Calculated properties

LaMnRuP2 (space group I-4m2), (100) surface, 6.0 Å film; DFT-PBEsol (remark: doubtful); density of states within about 0.2 eV of the Fermi level 0.723 states/eV per atom; spin polarisation near the Fermi level -16.12 %; largest spin moment on one atom 2.303 μB